We ran rVV10 on NbMo2Se2Te4 (P3m1) (-3% (0001) biaxial strain) and found that its average volume per atom is 24.8 Å³ per atom.

We ran r2SCAN meta-GGA on LaTiC (Pmmn) (constrained to the LaScC lattice) and found that its average DOS within approximately ±0.2 eV of the Fermi level is 1.000 states/eV per atom and its (ρλ)_avg over directions is 17.61 10⁻¹⁶ Ω m².

When Hf5Ni3 (P4/mmm) is calculated with HSEsol+SOC, the average DOS within approximately ±0.2 eV of the Fermi level is 0.527 states/eV per atom.

When ordered CdPbS0.5Se1.5 (P3m1) is calculated with HSE12, the electron effective mass m* is 0.57 m_e.